Computed values

rev-vdW-DF2 gives F-precovered Mo(321) (10.8 F per nm²) with adsorbed SiH$_3$ (lateral cell area: 1.11 nm²) (remark: the layer rearranges into a higher form than its reference, and a lower one may exist) a shortest interfacial Si–Mo bond, adsorbate Si to surface Mo of 2.59 angstrom, a shortest interfacial H–Mo bond, adsorbate H to surface Mo of 1.88 angstrom and a longest silicon-hydrogen bond length in the adsorbate of 1.65 angstrom.